{"formula": "ScInAlN₃", "sg": "C2/m, monoclinic", "xc": "DFT-PBEsol", "electron effective mass [m_e]": 0.60}
{"formula": "ordered Sn₀.₅Ge₀.₂₅Si₀.₂₅O₂", "sg": "I-4, tetragonal", "xc": "MACE-MPA-0+D3(BJ) (machine-learned potential)", "volume [Å³/atom]": 10}